According to HSE06, the (010) surface of MnInF3 [P-1] (ending in F over In, from the bulk band edges) has an ionization potential of 4.67 eV.
According to r2SCAN, the (02-21) surface plane of Ba3SrIrO6 [R-3c] (O termination above O, BaSrO (out of BaSrO2) and O, from the bulk band edges) has an ionization potential of 2.98 eV.
According to r2SCAN, the (112) surface of LiBiF4 [I41/a] (ending in F over 2 F, from the bulk band edges) has an ionization potential of 7.86 eV.
According to HSE06, the (001) surface plane of Cd4Te3S [Pmm2] (a half layer of Cd termination above 2 Te, from the bulk band edges) has an ionization potential of 5.41 eV.
According to HSE06, the (20-1) surface of Sb2O5 [C2/c] (ending in O (out of 3 O) over half a plane of Sb, O, 2 O (out of 3 O) and O, from the bulk band edges) (remark: The electron affinity lies outside the usual range, so it may be wrong) has an ionization potential of 11.48 eV.
According to r2SCAN, the (010) surface plane of CuZnF4 [C2/c] (4 F termination above Zn, from the bulk band edges) has an ionization potential of 8.15 eV.
At the HSE06 level, the (11-20) surface of Mn3WO6 [R-3] (ending in half a plane of Mn over 2 O, from the bulk band edges) shows an ionization potential of 4.78 eV.
According to r2SCAN, the (001) surface plane of BaRh2Si9 [C2/c] (Si termination above 2 Si, from the bulk band edges) has an ionization potential of 4.36 eV.